Simulation summary

Calculations on the (10-10) face of rhombohedral Ti3Rh4Au (R-3m, rhombohedral) (d_slab = 3.8 Å) with WC yield a calculated band gap of 0.00 eV.
With DFT (PBEsol), we obtain for the (010) surface of CsAuClF2 (C2/m) (9.8 Å film) an electron affinity of 5.07 eV.